[HSE06] LiScSe₂ in Imma: theoretical smallest direct band-gap energy E_g,dir = 1.17 eV
[r²SCAN] Li₂FePdO₄ in I4̄m2: magnetization M = 0.0 Bohr magnetons per atom
[r²SCAN] BaNi₂Pb in P4mm: volume per atom = 23 A^3/atom
[r2SCAN+rVV10] AuSbF₈ in P1̄: E_form = -1.9 eV atom⁻¹
[HSEsol] zinc-blende CdS in F-43m: theoretical band gap = 2.0 eV [expt.: band gap = 2.42 eV (sphalerite, 298 K)]
[PBE] UPtGe in Pnma: crystallographic density D_x = 14.28 g/cm^3, energy above the convex hull of competing phases = 6 meV per atom, energy of cohesion = 5.81 eV atom⁻¹, Fermi-level density of states = 1.52 per eV per atom
[mBJ] Th₃Pt₃Sb₄ in I4̄3d: mBJ-calculated energy gap E_g = 0.84 eV
[r2SCAN+U] ilmenite-type MnVO₃ in P1̄: volume per atom = 11 A^3/atom